Computed values

Compound, Symmetry, Functional, Remark, Average volume per atom [Å³ per atom]
Cl₄Rb₂Sn, C2/m, hybrid DFT (HSE06), doubtful: it relaxed to a cell whose proportions differ from the given one's by over 8%, 33.6